Calculated properties

Compound & Case & Theory & Si–N(leaving group) Wiberg bond index & Central Si atomic charge (IAO) [e] & Intrinsic atomic orbital (IAO) charge of the departing nitrogen [e] \\
\hline
first intermediate in the aqueous cleavage of the Si-N bond of SiF3-N(CH3)2 (a cluster model of SiCN) by F⁻ & 3 further explicit waters, etchant at 1 mol/L, associative path; at this point: adduct & ωB97M-V/SMD//B3LYP-D4 & 0.72 & 1.98 & -0.70 \\